Relaxed structures from a DFT study of these cases:
- atomic F on the Al-terminated θ-CuAl2(001) surface; 1.4 F atoms/nm²
- subsurface interstitial F under the Al-terminated θ-CuAl2(001) surface; 1.4 F atoms/nm²
- inward diffusion of F at the Al-terminated θ-CuAl2(001) surface; 1.4 F atoms/nm²
- outward diffusion of F at the Al-terminated θ-CuAl2(001) surface; 1.4 F atoms/nm²
- the transition state for diffusion of F into the Al-terminated θ-CuAl2(001) surface; 1.4 F atoms/nm²

They can include metastable forms, forms that only their symmetry keeps from distorting, and reference structures, such as a clean host or a free molecule. Many lattices were held, and may come from another functional. Learned potentials proposed many of the starting structures, and made any amorphous part.

A slab (48 Al, 20 Cu and 1 F atoms), relaxed in rev-vdW-DF2 with the first 24 atoms held:
69
Lattice="8.5418 0 0 0 8.5418 0 0 0 25.7" pbc="T T F"
Al 2.135 0.783 5.5
Al 5.054 2.135 5.5
Al 7.758 2.135 5.5
Al 2.135 3.488 5.5
Al 6.406 5.054 5.5
Al 0.783 6.406 5.5
Al 3.488 6.406 5.5
Al 6.406 7.758 5.5
Cu 0 0 6.717
Cu 4.271 0 6.717
Cu 0 4.271 6.717
Cu 4.271 4.271 6.717
Al 6.406 0.783 7.934
Al 0.783 2.135 7.934
Al 3.488 2.135 7.934
Al 6.406 3.488 7.934
Al 2.135 5.054 7.934
Al 5.054 6.406 7.934
Al 7.758 6.406 7.934
Al 2.135 7.758 7.934
Cu 0 0 9.15
Cu 4.271 0 9.15
Cu 0 4.271 9.15
Cu 4.271 4.271 9.15
Al 2.134 0.767 10.333
Al 2.134 3.503 10.332
Al 0.747 6.407 10.312
Al 3.519 6.406 10.31
Al 5.038 2.135 10.393
Al 7.776 2.136 10.394
Al 6.405 5.035 10.384
Al 6.405 7.78 10.384
Cu 4.284 4.281 11.6
Cu 8.526 4.281 11.6
Cu 4.283 8.532 11.601
Cu 8.526 8.533 11.601
Al 6.404 0.768 12.82
Al 0.731 2.136 12.832
Al 3.535 2.135 12.828
Al 6.405 3.502 12.818
Al 2.134 4.604 12.829
Al 5.064 6.406 12.847
Al 7.742 6.406 12.85
Al 2.133 8.208 12.831
F 2.134 6.406 12.912
Cu 4.28 4.278 14.095
Cu 8.528 4.28 14.096
Cu 4.28 8.536 14.097
Cu 8.527 8.534 14.098
Al 2.132 0.764 15.335
Al 5.045 2.137 15.274
Al 7.764 2.138 15.274
Al 2.132 3.509 15.334
Al 6.403 5.047 15.279
Al 6.402 7.768 15.283
Al 0.734 6.408 15.37
Al 3.538 6.408 15.366
Cu 4.278 0.007 16.628
Cu 8.531 0.004 16.629
Cu 4.278 4.268 16.625
Cu 8.533 4.271 16.628
Al 6.405 0.833 17.579
Al 0.809 2.137 17.589
Al 3.45 2.139 17.585
Al 6.407 3.455 17.584
Al 2.138 5.087 17.614
Al 5.089 6.407 17.615
Al 7.705 6.408 17.607
Al 2.136 7.73 17.615

A slab (48 Al, 20 Cu and 1 F atoms), relaxed in rev-vdW-DF2 with the first 24 atoms held:
69
Lattice="8.5418 0 0 0 8.5418 0 0 0 25.7" pbc="T T F"
Al 2.135 0.783 5.5
Al 5.054 2.135 5.5
Al 7.758 2.135 5.5
Al 2.135 3.488 5.5
Al 6.406 5.054 5.5
Al 0.783 6.406 5.5
Al 3.488 6.406 5.5
Al 6.406 7.758 5.5
Cu 0 0 6.717
Cu 4.271 0 6.717
Cu 0 4.271 6.717
Cu 4.271 4.271 6.717
Al 6.406 0.783 7.934
Al 0.783 2.135 7.934
Al 3.488 2.135 7.934
Al 6.406 3.488 7.934
Al 2.135 5.054 7.934
Al 5.054 6.406 7.934
Al 7.758 6.406 7.934
Al 2.135 7.758 7.934
Cu 0 0 9.15
Cu 4.271 0 9.15
Cu 0 4.271 9.15
Cu 4.271 4.271 9.15
Al 2.135 0.766 10.373
Al 5.045 2.127 10.365
Al 7.769 2.127 10.365
Al 2.135 3.49 10.352
Al 6.406 5.039 10.363
Al 0.773 6.409 10.354
Al 3.498 6.409 10.354
Al 6.406 7.772 10.377
Cu 4.281 4.271 11.561
Cu 8.532 4.271 11.562
Cu 4.285 8.533 11.583
Cu 8.528 8.533 11.583
Al 0.788 2.119 12.741
Al 3.482 2.119 12.74
Al 2.136 5.072 12.699
Al 2.136 7.772 12.739
Al 6.407 0.756 12.817
Al 6.407 3.466 12.76
Al 5.051 6.404 12.775
Al 7.763 6.404 12.775
Cu 4.277 4.24 13.981
Cu 8.536 4.24 13.982
Cu 4.28 8.538 14.052
Cu 8.534 8.539 14.053
Al 2.136 3.828 15.148
Al 2.136 0.336 15.244
Al 5.066 2.126 15.204
Al 7.746 2.126 15.205
Al 6.407 5.061 15.155
Al 0.752 6.382 15.19
Al 3.519 6.382 15.188
Al 6.407 7.775 15.254
F 2.134 2.093 15.731
Cu 4.28 4.263 16.483
Cu 8.534 4.263 16.485
Cu 0.018 -0.001 16.64
Cu 4.255 -0.001 16.639
Al 6.408 0.913 17.504
Al 6.407 3.59 17.528
Al 5.096 6.375 17.501
Al 7.716 6.375 17.502
Al 2.137 7.442 17.54
Al 2.138 4.775 17.693
Al 0.572 2.193 17.795
Al 3.707 2.193 17.796

A slab (48 Al, 20 Cu and 1 F atoms), relaxed in rev-vdW-DF2 with the first 24 atoms held:
69
Lattice="8.5418 0 0 0 8.5418 0 0 0 25.7" pbc="T T F"
Al 2.135 0.783 5.5
Al 5.054 2.135 5.5
Al 7.758 2.135 5.5
Al 2.135 3.488 5.5
Al 6.406 5.054 5.5
Al 0.783 6.406 5.5
Al 3.488 6.406 5.5
Al 6.406 7.758 5.5
Cu 0 0 6.717
Cu 4.271 0 6.717
Cu 0 4.271 6.717
Cu 4.271 4.271 6.717
Al 6.406 0.783 7.934
Al 0.783 2.135 7.934
Al 3.488 2.135 7.934
Al 6.406 3.488 7.934
Al 2.135 5.054 7.934
Al 5.054 6.406 7.934
Al 7.758 6.406 7.934
Al 2.135 7.758 7.934
Cu 0 0 9.15
Cu 4.271 0 9.15
Cu 0 4.271 9.15
Cu 4.271 4.271 9.15
Al 2.135 0.774 10.356
Al 5.045 2.137 10.369
Al 7.767 2.137 10.368
Al 2.135 3.498 10.358
Al 6.406 5.051 10.355
Al 0.773 6.407 10.37
Al 3.497 6.408 10.37
Al 6.406 7.772 10.359
Cu 0 0.002 11.567
Cu 4.269 0.002 11.568
Cu 4.27 4.276 11.566
Cu 8.541 4.276 11.566
Al 6.405 0.776 12.74
Al 0.79 2.14 12.75
Al 6.405 3.503 12.738
Al 3.48 2.14 12.75
Al 2.135 5.056 12.755
Al 5.053 6.411 12.752
Al 7.756 6.411 12.751
Al 2.135 7.77 12.758
Cu 0.004 0.003 13.995
Cu 4.265 0.003 13.996
Cu 0.003 4.278 13.993
Cu 4.265 4.278 13.994
Al 5.076 2.14 15.086
Al 7.734 2.14 15.084
Al 0.781 6.411 15.149
Al 2.135 0.81 15.172
Al 2.134 3.472 15.17
Al 6.405 5.067 15.16
Al 3.49 6.411 15.153
Al 6.406 7.759 15.161
Cu 0.008 0.009 16.487
Cu 4.261 0.007 16.49
Cu 0.007 4.272 16.487
Cu 4.261 4.274 16.49
Al 6.406 0.818 17.443
Al 0.639 2.141 17.432
Al 3.628 2.141 17.432
Al 6.405 3.456 17.439
Al 2.132 5.136 17.416
Al 5.097 6.412 17.449
Al 2.133 7.689 17.412
Al 7.726 6.412 17.451
F 2.133 2.142 18.581

A slab (48 Al, 20 Cu and 1 F atoms), relaxed in rev-vdW-DF2 with the first 24 atoms held:
69
Lattice="8.5418 0 0 0 8.5418 0 0 0 25.7" pbc="T T F"
Al 2.135 0.783 5.5
Al 5.054 2.135 5.5
Al 7.758 2.135 5.5
Al 2.135 3.488 5.5
Al 6.406 5.054 5.5
Al 0.783 6.406 5.5
Al 3.488 6.406 5.5
Al 6.406 7.758 5.5
Cu 0 0 6.717
Cu 4.271 0 6.717
Cu 0 4.271 6.717
Cu 4.271 4.271 6.717
Al 6.406 0.783 7.934
Al 0.783 2.135 7.934
Al 3.488 2.135 7.934
Al 6.406 3.488 7.934
Al 2.135 5.054 7.934
Al 5.054 6.406 7.934
Al 7.758 6.406 7.934
Al 2.135 7.758 7.934
Cu 0 0 9.15
Cu 4.271 0 9.15
Cu 0 4.271 9.15
Cu 4.271 4.271 9.15
Al 2.135 0.755 10.306
Al 5.038 2.137 10.331
Al 7.772 2.136 10.332
Al 2.135 3.526 10.311
Al 6.406 5.039 10.394
Al 0.762 6.406 10.386
Al 3.507 6.406 10.385
Al 6.406 7.777 10.393
Cu 0.009 4.286 11.602
Cu 4.261 4.287 11.602
Cu 0.01 8.529 11.599
Cu 4.259 8.529 11.599
Al 6.406 0.739 12.826
Al 0.334 2.137 12.83
Al 3.936 2.138 12.828
Al 6.406 3.541 12.835
Al 5.038 6.407 12.82
Al 7.775 6.407 12.821
Al 2.134 7.747 12.847
F 2.135 2.144 12.92
Al 2.134 5.069 12.85
Cu 0.006 4.286 14.101
Cu 4.261 4.286 14.1
Cu 0.004 8.533 14.093
Cu 4.263 8.533 14.092
Al 5.031 2.141 15.333
Al 7.777 2.141 15.334
Al 6.403 5.047 15.283
Al 0.771 6.411 15.285
Al 3.494 6.411 15.281
Al 6.403 7.767 15.27
Al 2.132 0.738 15.356
Al 2.132 3.541 15.381
Cu 4.269 4.282 16.641
Cu 8.539 4.284 16.643
Cu 4.275 8.537 16.619
Cu 8.531 8.534 16.621
Al 6.404 0.819 17.579
Al 0.807 2.131 17.612
Al 3.45 2.131 17.609
Al 6.404 3.458 17.594
Al 2.135 5.147 17.599
Al 5.084 6.414 17.586
Al 7.707 6.413 17.581
Al 2.133 7.759 17.622

A slab (48 Al, 20 Cu and 1 F atoms), relaxed in rev-vdW-DF2 with the first 24 atoms held:
69
Lattice="8.5418 0 0 0 8.5418 0 0 0 25.7" pbc="T T F"
Al 2.135 0.783 5.5
Al 5.054 2.135 5.5
Al 7.758 2.135 5.5
Al 2.135 3.488 5.5
Al 6.406 5.054 5.5
Al 0.783 6.406 5.5
Al 3.488 6.406 5.5
Al 6.406 7.758 5.5
Cu 0 0 6.717
Cu 4.271 0 6.717
Cu 0 4.271 6.717
Cu 4.271 4.271 6.717
Al 6.406 0.783 7.934
Al 0.783 2.135 7.934
Al 3.488 2.135 7.934
Al 6.406 3.488 7.934
Al 2.135 5.054 7.934
Al 5.054 6.406 7.934
Al 7.758 6.406 7.934
Al 2.135 7.758 7.934
Cu 0 0 9.15
Cu 4.271 0 9.15
Cu 0 4.271 9.15
Cu 4.271 4.271 9.15
Al 2.136 0.77 10.37
Al 5.044 2.131 10.367
Al 7.769 2.131 10.368
Al 2.136 3.493 10.355
Al 6.407 5.044 10.368
Al 0.771 6.409 10.354
Al 3.501 6.409 10.354
Al 6.407 7.778 10.376
Cu 4.283 4.273 11.566
Cu 8.53 4.273 11.566
Cu 4.285 8.536 11.579
Cu 8.53 8.536 11.579
Al 0.789 2.127 12.744
Al 3.483 2.127 12.744
Al 2.137 5.065 12.693
Al 2.136 7.758 12.719
Al 6.408 0.768 12.806
Al 6.407 3.478 12.773
Al 5.05 6.406 12.775
Al 7.765 6.406 12.776
Cu 4.283 0.004 14.036
Cu 8.534 0.004 14.037
Cu 4.282 4.249 13.996
Cu 8.534 4.249 13.996
Al 2.138 3.855 15.147
Al 2.138 0.365 15.199
Al 5.069 2.129 15.211
Al 7.747 2.128 15.211
Al 6.408 5.058 15.176
Al 0.756 6.392 15.2
Al 3.521 6.392 15.201
Al 6.409 7.763 15.226
F 2.138 2.116 15.731
Cu 4.28 4.263 16.515
Cu 8.537 4.263 16.514
Cu 0.013 0.001 16.601
Cu 4.263 0.001 16.6
Al 6.409 0.856 17.508
Al 6.409 3.52 17.511
Al 5.102 6.389 17.503
Al 7.72 6.388 17.505
Al 2.139 7.569 17.55
Al 2.137 4.914 17.635
Al 0.617 2.168 17.781
Al 3.661 2.167 17.782
